DFT results

1. YCuBi2 (P4/nmm), (100) surface, 4.5 Å film: BLYP ionization energy 3.52 eV
2. tetragonal silver indium disulfide, Si replacing In, substituted fraction x = 1/8: HSE06 (remark: doubtful: it includes the strain energy of another functional's geometry) substitution energy 1.40 eV
3. LaPtInGa2 (P4/nmm): r²SCAN density of states within about 0.4 eV of the Fermi level 0.417 states/eV per atom
4. In6Ga3BP4As6 (C2): r²SCAN theoretical band gap 0.54 eV